crystal; system; theory; remark; result
SiClI2(a) → SiClI(a) + I(a) on the Si-terminated (112) face of the tetragonal polymorph of MoSi2; -; harmonic transition-state theory on optB88-vdW//rev-vdW-DF2; the same calculation in rev-vdW-DF2 missed its lab check on barriers; "log₁₀ of the forward rate constant kf (s⁻¹) at 200 °C 12.0; log₁₀ of the forward rate constant kf (s⁻¹) at 300 °C 12.0; log₁₀ of the forward rate constant kf (s⁻¹) at 400 °C 12.1; log10 of the reverse rate constant in s⁻¹ at 300 °C, per site at unit coverages 7.9"
the gas-phase dissociation Ge(OH)(acac)⁻ → Ge(OH) + acac⁻; acac: acetylacetonato; ωB97M-V//ωB97X-D3(BJ); not checked against measurements; E_diss at 0 K 1.94 eV
SiBrCl2* → SiCl2* + Br* on the Si-terminated NbSi2(10-12) surface; -; r²SCAN+rVV10//rev-vdW-DF2; not checked against measurements; reaction energy relative to isolated adsorbed species, without coadsorbate interactions -0.52 eV
Ce-doped polar orthorhombic ZrO2 (Pca2₁) with Ce on 3.12% of cation sites; stress-free, one quasi-random Zr31CeO64 cell; LDA; -; "lattice parameter a 5.221 Å; b-axis lattice constant 5.030 Å; lattice parameter c 5.045 Å"
amorphous Ta2O5 film surface with an areal OH density of 4.7/nm²; "bis(ethylcyclopentadienyl)ruthenium adsorbed on a full inhibitor layer of ethanol (bound by EtOH + OH* → C2H5O* + H2O; 4.7 per nm²), less one molecule per cell,, 1.27 nm² cell"; transition-state theory on ωB97M-V//r²SCAN+rVV10; "not checked against measurements; one patch of a glass that a learned potential made; the slab has a lower form; with estimated vibrations"; "Arrhenius Ea for molecular desorption at 250 °C 0.87 eV; decadic logarithm of the molecular desorption rate constant in s⁻¹ at 150 °C 7.8; decadic logarithm of the molecular desorption rate constant in s⁻¹ at 250 °C 9.8; decadic logarithm of the molecular desorption rate constant in s⁻¹ at 350 °C 11.2"
porous organosilicate glass (SiCOH) with a CH3:Si ratio of 2:3 (Si27C18O45H54 model); one He atom, at one cell's bottleneck, centred 3.19 Å from the nearest atom of the undisturbed glass, closest contact He to H 3.22 Å, at the transition state; r²SCAN+rVV10; the glass is a bond-switching model; "net charge on the He atom by Bader partitioning 0.00 e; largest single-atom displacement of the glass network 0.04 Å; glass strain energy 0.00 eV"
amorphous HfO2 film surface with an areal OH density of 6.7/nm²; "reaction MoO2Cl2 → MoO2Cl* + Cl* at a full inhibitor layer of acetylacetone (enol) (bound by Hacac + OH* → C5H7O2* + H2O; 3.3 per nm²), less one molecule per cell,, 1.19 nm² cell"; optB88-vdW//r²SCAN+rVV10; "not checked against measurements; one patch of a glass that a learned potential made"; ΔE, separated reactants → adsorbed products -1.19 eV
C in place of one Sc atom 2.6 Å below the Sc-terminated ScSi(010) surface; axes c < a < b, C relaxes off the site; rev-vdW-DF2; "this method missed its lab check on pure metals; run without spin, though it may be magnetic; metastable, as the impurity lies lower away from the site; reference state: run without spin, though it may be magnetic; reference state: metastable, as the impurity lies lower away from the site"; segregation energy E_seg with respect to the same type of site at a depth of 4.8 Å (negative if this site is favoured) -0.33 eV
borophosphosilicate glass (Si28B6P4O75, B:P:Si = 3:2:14); reaction B-O + H2O → B-OH + H-O of one molecule with one B-O bond, at one 1.35 Å bond picked as typical, with the attacked B bonded to 3 O, and the leaving O to 1 B and 1 Si at an angle of 142° to the bond; r²SCAN+rVV10; "this method missed its lab check on reaction energies; the glass is a bond-switching model"; "free energy change of the reaction at 25 °C with every gaseous species at 1 bar 0.30 eV; free energy change of the reaction at 400 °C with every gaseous species at 1 bar 0.89 eV; free energy change of the reaction at 900 °C with every gaseous species at 1 bar 1.63 eV"
a-InGaZnO4 at a low density of 5.24 g/cm³; Zn atom (bonded to 4 O at 1.95 to 2.08 Å), defect-free, quenched sample 6; LAK on r²SCAN geometries; "such values missed their lab check; a learned potential made the glass"; ⁶⁷Zn quadrupole coupling C_Q (eQV_zz/h) -18.1 MHz
complex formed by InF3 and SiH3N(CH3)2 in the gas phase before they exchange ligands to produce In(N(CH3)2)F2 and SiH3F; singlet; ωB97X-D3(BJ); -; "indium–fluorine distance for the bond that the reaction cleaves 1.96 Å; Mayer bond order of the In–F bond broken in the reaction 0.78; silicon–nitrogen distance for the bond that the reaction cleaves 1.80 Å; Mayer bond order of the Si–N bond broken in the reaction 0.89; r_In–N (bond formed during the reaction) 2.23 Å; Mayer bond order (MBO) of the In–N bond created during the reaction 0.40"
one Sb atom on free-standing monolayer h-BN with a single B vacancy whose 3 rim atoms are replaced by O; -; rev-vdW-DF2 on r²SCAN+rVV10 geometries; the same calculation in r2SCAN+rVV10 missed its lab check; "E_sheet + E_free atom − E_sheet+atom at the most stable site 0.19 eV; ΔETS for atom permeation, referenced to the gas-phase atom 4.64 eV; energy change from an adatom on the pristine sheet to the most stable site -0.02 eV; transition-state energy for passing through the sheet, relative to an adatom on the pristine sheet 4.82 eV"
Sn-substituted GaAs (F-43m, 3.7% Sn occupancy on the Ga site, 8.1×10²⁰ cm⁻³); periodic array of neutral dopants, at the undoped r2SCAN lattice, site symmetry -43m; r²SCAN; not checked against measurements; "mean nearest-neighbour distance of tin 2.600 Å; distance of Sn from the ideal lattice position 0.00 Å; average nearest-neighbor distance of the replaced atom in the undoped crystal 2.454 Å"
reaction C2H4* → 2 CH2* on Si-terminated C54-TiSi2(111); -; rev-vdW-DF2; -; "breaking C–C bond length in the transition state 2.27 Å; modulus of the imaginary harmonic frequency of the transition structure on a rigid slab 156 cm⁻¹; total net Bader charge of the adsorbed species in the TS geometry -1.72 e; ZPVE correction to the forward barrier height -0.08 eV"
wurtzite Al0.75Sc0.25N with Ca on 8.33% of the cation sites and Ti on 8.33% of the cation sites; stress-free, one quasi-random Al28Sc12Ti4Ca4N48 cell; r²SCAN+rVV10; -; "mean net Bader charge of Al 2.49 e; mean net Bader charge of Ti 2.03 e; mean net Bader charge of Sc 1.88 e; mean net Bader charge of Ca 1.43 e; mean net Bader charge of N -2.21 e"
gaseous Sr(C5Me5); name: (pentamethylcyclopentadienyl)strontium; r²SCAN-D4//ωB97X-D3(BJ); not checked against measurements; "ionization energy without geometry relaxation 4.67 eV; IP_ad 4.61 eV; vertical electron affinity 0.59 eV; adiabatic electron affinity EA_ad 0.67 eV; vertical detachment energy of the anion 0.69 eV"